Simulation summary

orthorhombic Cs3AuPb2Ge2 [Pmmn]
functional: r2SCAN+rVV10
formation energy: -0.32 eV per atom

hexagonal Rh3In2Pb [P6/mmm]
functional: r²SCAN
volume: 20.0 Å³ per atom

orthorhombic RbLiGd2O4 [Cmcm]
functional: PBE
magnetic moment: 0.00 μB per atom

monoclinic SrCO3 [P2_1/m]
functional: HSE06
calculated least direct gap: 6.65 eV
density: 3.62 g/cm³
energy above competing phases: 12 meV/atom
observed: SrCO3 (orthorhombic, Pnma): density 3.785 g/cm³

rhombohedral AgBiP2S6 [R3]
functional: r2SCAN+rVV10
magnetic moment: 0.00 μB per atom

tetragonal V2IrB2 [P4/mbm]
functional: r²SCAN
formation energy: -0.70 eV per atom

cubic LaPtSb [F-43m]
functional: r2SCAN+rVV10
magnetic moment: 0.00 μB per atom

tetragonal KAgCuSe2 [I-4m2]
functional: r²SCAN
volume: 23.5 Å³ per atom

ZrOSe [R-3m]
functional: r2SCAN+rVV10
density: 5.73 g/cm³
energy above competing phases: 55 meV/atom
cohesive energy: 6.47 eV/atom

Gd2S3 [Pnma]
functional: HSE06
largest atomic moment: 6.99 μB
magnetisation: 0.00 T
lead of parallel spins over the best other order: -2 meV per magnetic atom

orthorhombic BaMgZnBi2 [Pnma]
functional: HSE06
calculated least direct gap: 0.59 eV

Ba2Cd [I4/mmm]
functional: PBE
density: 4.54 g/cm³
energy above competing phases: -18 meV/atom
cohesive energy: 1.75 eV/atom
states at Fermi level: 1.11 per eV per atom